Relaxed structures from a DFT study of RhF6 adsorbed on Al/Rh-terminated RhAl(110) precovered with 3.0 CH3CH(CH2)CH3 per nm²

They can include metastable forms and reference structures, such as a clean host or a free molecule. Learned potentials proposed many of the starting structures, and made any amorphous part.

A slab (Al32C12F6H27Rh33), relaxed in rev-vdW-DF2 with the first 32 atoms held:
110
Lattice="10.3569 0 0 -3.4523 9.7646 0 0 0 25" pbc="T T F"
Rh 0.863 1.221 6
Al 3.452 1.221 6
Rh 6.042 1.221 6
Al 8.631 1.221 6
Al 0 3.662 6
Rh 2.589 3.662 6
Al 5.178 3.662 6
Rh 7.768 3.662 6
Rh -0.863 6.103 6
Al 1.726 6.103 6
Rh 4.315 6.103 6
Al 6.905 6.103 6
Al -1.726 8.544 6
Rh 0.863 8.544 6
Al 3.452 8.544 6
Rh 6.042 8.544 6
Al 0 0 8.114
Rh 2.589 0 8.114
Al 5.178 0 8.114
Rh 7.768 0 8.114
Rh -0.863 2.441 8.114
Al 1.726 2.441 8.114
Rh 4.315 2.441 8.114
Al 6.905 2.441 8.114
Al -1.726 4.882 8.114
Rh 0.863 4.882 8.114
Al 3.452 4.882 8.114
Rh 6.042 4.882 8.114
Rh -2.589 7.324 8.114
Al 0 7.324 8.114
Rh 2.589 7.324 8.114
Al 5.179 7.324 8.114
Rh 0.866 1.206 10.201
Al 3.445 1.213 10.244
Rh 6.019 1.245 10.193
Al 8.624 1.213 10.222
Al -0.005 3.68 10.234
Rh 2.595 3.659 10.164
Rh 7.757 3.667 10.235
Rh -0.874 6.103 10.198
Rh 4.307 6.115 10.177
Rh 0.876 8.533 10.181
Al 3.453 8.544 10.236
Rh 6.072 8.536 10.186
Al 5.184 3.66 10.263
Al 1.73 6.106 10.252
Al 6.91 6.094 10.259
Al -1.723 8.544 10.263
Rh -0.848 2.424 12.171
Rh 0.917 4.886 12.236
Rh 4.304 9.742 12.175
Rh 4.27 2.421 12.326
Al 3.46 4.89 12.343
Rh 6.021 4.892 12.26
Rh -2.58 7.298 12.339
Rh -0.843 9.755 12.26
Al 1.737 2.446 12.362
Al 0.013 7.326 12.364
Rh 2.608 7.336 12.369
Al 5.19 7.341 12.366
Al 1.725 9.76 12.363
Al 6.847 2.417 12.585
Al 8.626 4.889 12.583
Al 6.917 9.717 12.557
F 10.114 0.554 14.186
F -1.361 4.352 14.224
H 5.873 5.218 14.234
H 2.764 0.041 14.294
F 7.033 2.092 14.327
H 1.084 5.096 14.3
C 4.043 2.581 14.521
C 7.707 7.354 14.545
C 2.659 7.471 14.565
H 3.103 3.093 14.797
H 4.866 3.264 14.761
H 5.582 7.705 14.823
H -2.301 8.361 14.796
H 2.882 8.521 14.809
H -1.893 6.641 14.912
H 3.54 6.898 14.894
H 0.524 7.465 14.985
H 5.044 0.739 15.074
Rh 8.976 2.281 15.125
C 2.917 0.456 15.341
C 1.274 5.479 15.346
C 5.992 5.623 15.291
C 6.393 7.088 15.281
C 4.159 1.327 15.389
C 1.452 6.986 15.37
H 2.005 1.018 15.597
H 2.184 4.966 15.7
F 0.372 2.572 15.818
H 6.755 4.986 15.761
H 5.023 5.454 15.786
H 0.425 5.126 15.944
H -0.457 9.339 15.994
F 8.592 0.736 16.131
F 8.117 3.419 16.355
C 6.525 7.578 16.735
C 4.413 1.783 16.84
C 1.627 7.435 16.834
H 6.723 8.658 16.763
H 5.356 2.344 16.91
H 1.771 8.522 16.905
H 3.587 2.422 17.19
H 7.343 7.04 17.241
H 2.513 6.952 17.277
H 5.596 7.393 17.296
H 0.751 7.153 17.44
H 4.479 0.918 17.518

A slab (Al32C12F6H27Rh33), relaxed in rev-vdW-DF2 with the first 32 atoms held:
110
Lattice="10.3569 0 0 -3.4523 9.7646 0 0 0 25" pbc="T T F"
Rh 0.863 1.221 6
Al 3.452 1.221 6
Rh 6.042 1.221 6
Al 8.631 1.221 6
Al 0 3.662 6
Rh 2.589 3.662 6
Al 5.178 3.662 6
Rh 7.768 3.662 6
Rh -0.863 6.103 6
Al 1.726 6.103 6
Rh 4.315 6.103 6
Al 6.905 6.103 6
Al -1.726 8.544 6
Rh 0.863 8.544 6
Al 3.452 8.544 6
Rh 6.042 8.544 6
Al 0 0 8.114
Rh 2.589 0 8.114
Al 5.178 0 8.114
Rh 7.768 0 8.114
Rh -0.863 2.441 8.114
Al 1.726 2.441 8.114
Rh 4.315 2.441 8.114
Al 6.905 2.441 8.114
Al -1.726 4.882 8.114
Rh 0.863 4.882 8.114
Al 3.452 4.882 8.114
Rh 6.042 4.882 8.114
Rh -2.589 7.324 8.114
Al 0 7.324 8.114
Rh 2.589 7.324 8.114
Al 5.179 7.324 8.114
Rh 0.883 1.202 10.226
Al 3.445 1.223 10.246
Rh 6.029 1.242 10.208
Al 8.632 1.216 10.221
Al 0.012 3.661 10.235
Rh 2.579 3.652 10.21
Al 5.176 3.665 10.235
Rh 7.755 3.668 10.209
Rh -0.866 6.105 10.178
Al 1.721 6.112 10.24
Rh 4.297 6.111 10.172
Al 6.899 6.095 10.23
Rh 0.873 8.545 10.16
Al 3.447 8.543 10.233
Rh 6.071 8.54 10.207
Al -1.734 8.542 10.279
Rh 9.465 2.455 12.173
Rh 0.841 4.943 12.229
Rh 5.992 4.901 12.242
Rh 4.286 9.749 12.179
Rh 2.639 0.02 12.327
Rh 4.283 2.468 12.257
Al 3.428 4.923 12.344
Rh 7.698 7.247 12.294
Al 5.14 7.323 12.345
Al 0.01 7.371 12.317
Al -1.733 4.925 12.431
Rh 2.583 7.346 12.352
Al 1.71 9.744 12.377
Al 6.889 2.459 12.519
Al 1.689 2.408 12.579
Al -3.425 9.713 12.58
F 7.426 2.327 14.186
H 4.281 2.542 14.204
F 1.066 2.628 14.223
H 5.828 4.919 14.273
H 0.988 5.19 14.334
C -2.12 6.352 14.291
F 6.467 9.689 14.306
H -1.584 5.377 14.478
C 2.793 7.384 14.542
C -0.463 9.684 14.52
H -1.35 7.082 14.585
H 5.133 0.275 14.841
H 3.727 7.92 14.778
H -0.411 8.61 14.754
H 2.036 0.285 14.932
H 3.432 5.339 14.926
H 1.986 8.044 14.896
Rh 9.492 1.83 15.115
H 6.442 7.247 15.109
C 4.131 2.113 15.248
C 4.149 0.595 15.262
C 6.291 5.096 15.296
C 2.72 6.085 15.347
C 7.095 6.382 15.323
C 1.333 5.467 15.369
H 6.921 4.226 15.521
H 3.17 2.511 15.608
H 4.966 2.53 15.83
F -1.158 3.577 15.831
H 0.59 6.182 15.761
H 1.27 4.545 15.962
H 5.441 5.122 15.991
F 8.166 0.95 16.122
F 0.525 1.377 16.303
C 4.125 0.128 16.73
C 7.691 6.587 16.728
C 3.162 6.375 16.794
H 4.156 6.844 16.826
H -2.129 7.546 16.785
H 0.701 8.794 16.797
H -1.975 5.767 16.977
H 3.2 0.473 17.219
H 4.99 0.527 17.28
H 2.455 7.07 17.275
H 3.186 5.451 17.392
H 6.893 6.607 17.486

A slab (Al32C12F6H27Rh33), relaxed in rev-vdW-DF2 with the first 32 atoms held:
110
Lattice="10.3569 0 0 -3.4523 9.7646 0 0 0 25" pbc="T T F"
Rh 0.863 1.221 6
Al 3.452 1.221 6
Rh 6.042 1.221 6
Al 8.631 1.221 6
Al 0 3.662 6
Rh 2.589 3.662 6
Al 5.178 3.662 6
Rh 7.768 3.662 6
Rh -0.863 6.103 6
Al 1.726 6.103 6
Rh 4.315 6.103 6
Al 6.905 6.103 6
Al -1.726 8.544 6
Rh 0.863 8.544 6
Al 3.452 8.544 6
Rh 6.042 8.544 6
Al 0 0 8.114
Rh 2.589 0 8.114
Al 5.178 0 8.114
Rh 7.768 0 8.114
Rh -0.863 2.441 8.114
Al 1.726 2.441 8.114
Rh 4.315 2.441 8.114
Al 6.905 2.441 8.114
Al -1.726 4.882 8.114
Rh 0.863 4.882 8.114
Al 3.452 4.882 8.114
Rh 6.042 4.882 8.114
Rh -2.589 7.324 8.114
Al 0 7.324 8.114
Rh 2.589 7.324 8.114
Al 5.179 7.324 8.114
Rh 0.873 1.21 10.242
Rh 6.022 1.246 10.186
Al 8.63 1.219 10.218
Rh 2.576 3.655 10.191
Rh 7.75 3.657 10.197
Rh -0.872 6.113 10.158
Al 1.731 6.113 10.234
Rh 4.316 6.106 10.182
Al 6.907 6.093 10.233
Rh 0.868 8.537 10.203
Al 3.456 8.55 10.219
Rh 6.074 8.538 10.192
Al 3.435 1.221 10.264
Al 0.023 3.672 10.251
Al 5.167 3.654 10.259
Al -1.724 8.545 10.271
Rh 9.479 2.457 12.177
Rh 6.022 4.888 12.245
Rh 4.302 9.757 12.168
Rh 4.278 2.417 12.349
Al 3.456 4.841 12.34
Al -1.709 4.885 12.323
Rh 0.932 4.996 12.281
Rh 7.765 7.249 12.326
Rh 2.63 7.335 12.259
Al 5.207 7.334 12.343
Rh -0.844 9.732 12.278
Al 5.195 0.022 12.362
Al -0.016 7.285 12.433
Al 6.857 2.442 12.551
Al 1.725 2.456 12.637
Al 6.919 9.708 12.56
F 7.498 2.42 14.186
F 9.969 0.038 14.294
F 1.082 2.653 14.278
H 5.861 5.03 14.273
C 0.592 5.809 14.35
H 2.968 7.367 14.252
H -0.599 9.696 14.264
C 7.707 7.136 14.527
C 4.37 2.325 14.555
H 0.03 6.753 14.566
H -0.116 5.02 14.656
H 5.322 0.389 14.817
H 5.232 2.951 14.808
H 5.572 7.503 14.803
H -2.222 8.104 14.811
H 3.47 2.838 14.935
H -1.955 6.353 14.871
H 2.478 4.986 15.034
Rh 9.475 1.901 15.135
C 3.217 0.18 15.312
C 4.502 0.989 15.289
C 6.001 5.445 15.318
C 1.797 5.813 15.308
C 6.39 6.913 15.278
C 2.558 7.126 15.281
H 1.917 7.971 15.572
H 2.389 0.731 15.783
H 6.789 4.827 15.78
H 5.047 5.266 15.839
H -0.116 8.975 15.82
F -1.231 3.622 15.886
H 3.44 7.125 15.939
F 8.141 0.979 16.098
F 0.458 1.445 16.377
C 4.95 1.256 16.737
C 1.301 5.54 16.74
C 6.535 7.453 16.712
H 6.739 8.532 16.707
H 5.925 1.76 16.756
H 0.791 4.57 16.802
H 0.59 6.321 17.058
H 7.361 6.934 17.227
H 5.046 0.313 17.3
H 4.202 1.881 17.252
H 5.616 7.281 17.294
H 2.146 5.545 17.447

A slab (Al32C12F6H27Rh33), relaxed in rev-vdW-DF2 with the first 32 atoms held:
110
Lattice="10.3569 0 0 -3.4523 9.7646 0 0 0 25" pbc="T T F"
Rh 0.863 1.221 6
Al 3.452 1.221 6
Rh 6.042 1.221 6
Al 8.631 1.221 6
Al 0 3.662 6
Rh 2.589 3.662 6
Al 5.178 3.662 6
Rh 7.768 3.662 6
Rh -0.863 6.103 6
Al 1.726 6.103 6
Rh 4.315 6.103 6
Al 6.905 6.103 6
Al -1.726 8.544 6
Rh 0.863 8.544 6
Al 3.452 8.544 6
Rh 6.042 8.544 6
Al 0 0 8.114
Rh 2.589 0 8.114
Al 5.178 0 8.114
Rh 7.768 0 8.114
Rh -0.863 2.441 8.114
Al 1.726 2.441 8.114
Rh 4.315 2.441 8.114
Al 6.905 2.441 8.114
Al -1.726 4.882 8.114
Rh 0.863 4.882 8.114
Al 3.452 4.882 8.114
Rh 6.042 4.882 8.114
Rh -2.589 7.324 8.114
Al 0 7.324 8.114
Rh 2.589 7.324 8.114
Al 5.179 7.324 8.114
Al 3.437 1.226 10.219
Rh 6.043 1.223 10.167
Rh 0.852 1.251 10.23
Rh 2.594 3.66 10.206
Al 5.157 3.658 10.246
Rh 7.749 3.674 10.168
Rh -0.868 6.106 10.187
Rh 4.284 6.116 10.181
Al 6.889 6.104 10.229
Rh 0.884 8.542 10.165
Rh 6.056 8.522 10.19
Al 8.669 1.212 10.258
Al -0.001 3.659 10.26
Al 1.73 6.11 10.252
Al -1.774 8.549 10.285
Al 3.461 8.559 10.27
Rh 7.709 0.101 12.222
Rh 0.866 4.921 12.25
Rh 6.002 4.881 12.233
Rh -0.848 9.714 12.209
Rh 4.226 2.374 12.293
Rh 9.339 2.572 12.255
Al 0.029 7.347 12.323
Al 5.186 7.362 12.329
Al 5.201 0.029 12.385
Al 6.789 2.472 12.357
Al -1.731 4.916 12.408
Al 3.452 4.86 12.373
Rh 7.742 7.195 12.381
Rh 2.611 7.322 12.371
Al 1.652 2.367 12.533
Al -2.72 9.192 13.735
F 9.426 0.097 13.893
H 1.109 5.004 14.249
H 5.198 0.379 14.346
C 4.565 1.308 14.272
F 1.401 2.393 14.295
H -1.601 5.271 14.406
C 8.067 6.163 14.38
C 2.258 7.615 14.53
H 3.574 0.959 14.613
F 8.995 2.867 14.611
H 6.242 5.02 14.654
H 1.297 8.123 14.745
H 3.049 8.33 14.81
H 3.926 3.928 14.94
H -1.677 6.886 14.945
H 5.472 7.407 14.864
H 6.102 2.672 15.026
C 6.866 5.737 15.249
H 3.281 5.853 15.225
Rh -0.195 1.482 15.347
C 1.173 5.432 15.298
C 5.166 2.199 15.388
C 2.341 6.39 15.439
F -2.353 9.463 15.445
H 0.222 5.948 15.502
C 5.977 6.889 15.7
C 4.177 3.283 15.797
H 1.236 4.549 15.951
H 3.237 2.838 16.162
H 7.987 4.111 16.224
H 6.32 0.602 16.346
H 6.551 7.646 16.255
F 8.771 0.672 16.359
H 5.187 6.519 16.369
C 7.402 5.002 16.489
C 5.529 1.325 16.595
H 4.591 3.914 16.597
F 0.51 2.556 16.749
C 2.392 6.868 16.905
H 4.64 0.783 16.958
H 8.055 5.681 17.065
H 3.227 7.565 17.072
H 6.581 4.697 17.153
H 1.459 7.393 17.17
H 5.911 1.946 17.42
H 2.504 6.014 17.59

A slab (Al32C12H27Rh32), relaxed in rev-vdW-DF2 with the first 32 atoms held:
103
Lattice="10.3569 0 0 -3.4523 9.7646 0 0 0 25" pbc="T T F"
Rh 0.863 1.221 6
Al 3.452 1.221 6
Rh 6.042 1.221 6
Al 8.631 1.221 6
Al 0 3.662 6
Rh 2.589 3.662 6
Al 5.178 3.662 6
Rh 7.768 3.662 6
Rh -0.863 6.103 6
Al 1.726 6.103 6
Rh 4.315 6.103 6
Al 6.905 6.103 6
Al -1.726 8.544 6
Rh 0.863 8.544 6
Al 3.452 8.544 6
Rh 6.042 8.544 6
Al 0 0 8.114
Rh 2.589 0 8.114
Al 5.178 0 8.114
Rh 7.768 0 8.114
Rh -0.863 2.441 8.114
Al 1.726 2.441 8.114
Rh 4.315 2.441 8.114
Al 6.905 2.441 8.114
Al -1.726 4.882 8.114
Rh 0.863 4.882 8.114
Al 3.452 4.882 8.114
Rh 6.042 4.882 8.114
Rh -2.589 7.324 8.114
Al 0 7.324 8.114
Rh 2.589 7.324 8.114
Al 5.179 7.324 8.114
Rh 0.866 1.216 10.189
Rh 6.019 1.235 10.18
Al 8.629 1.215 10.238
Rh 2.606 3.648 10.185
Al 0.001 3.661 10.246
Rh 7.762 3.662 10.186
Rh -0.878 6.114 10.184
Rh 4.304 6.115 10.187
Rh 0.882 8.536 10.192
Rh 6.067 8.527 10.178
Al 3.452 1.221 10.272
Al 5.178 3.662 10.274
Al 1.724 6.101 10.266
Al 6.906 6.102 10.268
Al -1.725 8.546 10.276
Al 3.454 8.55 10.271
Rh 7.779 0.023 12.235
Rh 2.595 0.004 12.272
Rh 9.483 2.435 12.251
Rh 0.848 4.874 12.255
Rh 6.033 4.896 12.266
Al 5.202 0.021 12.39
Al 1.716 2.445 12.396
Al 6.903 2.425 12.413
Rh 4.304 2.462 12.397
Al 3.442 4.893 12.358
Al 8.627 4.875 12.388
Al -0.004 7.326 12.363
Rh 2.566 7.319 12.398
Rh 7.764 7.32 12.395
Al 5.179 7.358 12.36
Al 6.886 9.762 12.422
H 0.849 5.101 14.42
H 6.019 5.185 14.429
H 2.804 0.246 14.469
C 4.601 2.467 14.581
C 2.837 7.152 14.579
C -2.462 7.325 14.593
H 5.573 2.945 14.772
H 3.628 6.422 14.833
H 3.249 8.142 14.832
H -2.117 8.341 14.827
H -1.647 6.648 14.91
H 5.226 0.433 15.014
H 3.846 3.179 14.959
H 5.795 7.594 15.057
H 0.78 7.503 15.166
C 4.525 1.193 15.427
C 1.179 5.408 15.445
C 6.659 7.015 15.444
C 3.132 0.582 15.484
C 6.293 5.538 15.457
C 1.629 6.863 15.478
H 2.004 4.733 15.733
H 2.388 1.32 15.83
H 7.144 4.921 15.792
H 0.327 5.219 16.117
H 5.43 5.326 16.108
H -0.361 9.47 16.149
H 6.041 1.89 16.845
C 5.005 1.521 16.853
C 1.988 7.24 16.927
C 6.906 7.493 16.887
H 7.122 8.572 16.913
H 2.307 8.29 16.997
H 4.369 2.306 17.297
H 2.818 6.611 17.292
H 7.767 6.964 17.327
H 4.957 0.638 17.509
H 6.028 7.303 17.525
H 1.13 7.092 17.603
